We ran PBEsol on the band of the O-H stretch of weakly hydrogen-bonded OH bonded to Si (the lower in wavenumber of 2 such; one mode per cell) at the reacting site before the step O-H* + SiH3(NiPr2) → O-SiH3* + HNiPr2 on α-cristobalite SiO2(101) with 4.9 single silanols per nm² (1.6 nm² cell) and found that its mean bond length ⟨r⟩ of the stretching bonds is 0.984 Å.